DFT results

Within r2SCAN+rVV10, Al4GaAs5 (I-4, No. 82) is found to have a calculated band gap of 1.74 eV.
RuAl3 (I4/mmm) was studied in DFT (r2SCAN), where its net magnetic moment μ equals 0.00 μ_B/atom.